DFT results

| crystal | space group | theory | hyperbolic bandwidth [eV] | mean interband ε″ (800–2500 nm) |
|---|---|---|---|---|
| monoclinic AgMg6La2 | C2/m | r2SCAN | 0.00 | 42 |
| tetragonal GaZnNi2 | P4/mmm | r2SCAN | 0.00 | 10 |
| tetragonal Sn2PdRhSr | P4/nmm | r2SCAN | 0.00 | 35 |
| orthorhombic CuMg6Si | Amm2 | r2SCAN | 0.00 | 64 |
| orthorhombic Ga5Ag7Y | Imm2 | r2SCAN | 0.00 | 64 |
| La2MgIn9 | P4/mmm | r2SCAN | 0.00 | 71 |
| ScCuGa5 | P4/mmm | r2SCAN | 0.00 | 45 |
| tetragonal Zn2PdTa | P4/mmm | r2SCAN | 0.00 | 36 |
| SrIrCu3 | Cmcm | r2SCAN | 0.00 | 34 |
| hexagonal Zn3Mg3Sr | P63/m | r2SCAN | 0.00 | 62 |
| Sr2Ni2Au | Immm | r2SCAN | 0.00 | 28 |
| orthorhombic Pt3Rh2Nb3 | Pmmm | r2SCAN | 0.00 | 45 |